Within HSE06, Pd6Ge2S (P-62m) (remark: doubtful: it includes the strain energy of another functional's geometry) is found to have an E_form of -0.54 eV atom⁻¹.
Within r2SCAN+rVV10, Zn6S2Se3Te (P3m1) is found to have an E_form of -0.80 eV atom⁻¹.
Within HSE06, WScF6 (Fm-3m) is found to have an E_form of -2.83 eV atom⁻¹.
Hg2Au4YLa5 (I4mm) was studied in PBEsol, where its E_form equals -0.69 eV atom⁻¹.